r²SCAN+rVV10 predicts that the reaction O-H* + HfCp(NMe2)3 → O-Hf(C5H5)(NMe2)2* + HNMe2 (HfCp(NMe2)3 = (cyclopentadienyl)tris(dimethylamido)hafnium) at a full inhibitor layer of acetylacetone (enol) (bound by Hacac + OH* → C5H7O2* + H2O; 3.3 per nm²), less one molecule per cell, on a-HfO2 with a surface OH coverage of 6.7 per nm² (surface cell area 1.19 nm²) (remark: a surface atom is drawn up, over an unknown barrier; an unconfirmed saddle; one patch of a glass that a learned potential made) has a reacting H-N distance at the transition state of 1.42 Å, a reacting Hf-O distance at the transition state of 2.32 Å, a reacting O-H distance at the transition state of 1.11 Å and a reacting Hf-N distance at the transition state of 2.26 Å.